We ran optB88-vdW//rev-vdW-DF2 on the reaction Ti(N(CH3)2)3(Cp)* → Ti(cyclo[CCHCHCHCH])(N(CH3)2)3* + H* on Si-terminated C54-TiSi2(111) precovered with 3.3 N(CH3)2 per nm² (1.82 nm² cell) (remark: the same calculation in rev-vdW-DF2 missed its lab check on clean surfaces' barriers; the barrier may be far too high, as the top wasn't joined to the reactant; no saddle, as the path falls straight to the products) and found that its ΔE_max of the proposed path vs. adsorbed reactant is 1.87 eV and its E_max of the proposed path vs. gas-phase reactant is 0.91 eV.